Computed values

crystal, space group, system, observed, method, remark, result
Cs2HgSnTe4, I-42m, (110) surface, -, r²SCAN+rVV10, -, ionization potential (IP) 3.2 eV
Ni2SnRuO6, "R-3m, No. 166", -, -, r²SCAN+U+rVV10, -, magnetic moment 0.0 Bohr magnetons per atom
Al2RhSe5, "R-3m, No. 166", -, -, r²SCAN+rVV10, -, average volume per atom 23 Å³/atom
half-Heusler TiIrAs, "F-43m, No. 216", -, -, PBEsol, -, ΔE_f -0.8 eV per atom
CuTaF6, "I4/m, No. 87", -, -, r2SCAN, -, average volume per atom 16 Å³/atom
AcAs, "Fm-3m, No. 225", -, -, r²SCAN+rVV10, -, G-modulus 42 GPa; Young's modulus E 104 GPa
La3SbO3, "C2/m, No. 12", -, -, r²SCANh, -, calculated direct band gap 1.57 eV; volumetric mass density 6.28 g cm⁻³; ΔE vs. competing phases -11 meV atom⁻¹
FeGa2Ge, "P42nm, No. 102", -, -, r2SCAN, -, G-modulus 69 GPa; Young's modulus E 173 GPa
Sb2O5, "C2/c, No. 15", -, -, HSE06, -, calculated direct band gap 2.36 eV
ScFeSi, Pnma, -, -, r2SCAN, "not an altermagnet, but too close in energy to one to be ranked", transport spin polarization for the optimal current direction 0.00 %; maximum altermagnetic spin splitting 0.00 eV; mean altermagnetic band splitting 0.000 eV
Be3SiB2, "Pn-3m, No. 224", -, -, SCAN, -, average volume per atom 8 Å³/atom
ScGaO2, "Cmcm, No. 63", -, -, r2SCAN, -, average volume per atom 13 Å³/atom
Bi2Se3, P21/c, -, "Bi2Se3 (R-3m): cohesive energy 2.62 eV per atom (heats of formation); Bi2Se3 (hexagonal, R-3m): density 7.5 g/cm³ (298 K)", r²SCAN+rVV10, -, volumetric mass density 7.33 g cm⁻³; ΔE vs. competing phases 51 meV atom⁻¹; cohesive energy E_c 3.03 eV per atom
Y2Zr2O7, "P-1, No. 2", -, -, r²SCANh, -, calculated direct band gap 5.01 eV; calculated band-gap energy (incl. SOC) 4.77 eV; volumetric mass density 5.46 g cm⁻³; ΔE vs. competing phases 49 meV atom⁻¹
Fe2ScSbS5, "P21/m, No. 11", -, -, HSE06+D3, -, maximum local magnetic moment 3.35 μ_B; net magnetization 0.00 T; ferromagnetic stabilization energy relative to the lowest competing magnetic order -164 meV per magnetic atom
TaCo2As3, "Cmcm, No. 63", -, -, r²SCAN+rVV10, -, maximum local magnetic moment 1.44 μ_B; net magnetization 0.27 T; abs((N_↑ − N_↓)/(N_↑ + N_↓)) at E_F 1 %; ferromagnetic stabilization energy relative to the lowest competing magnetic order 7 meV per magnetic atom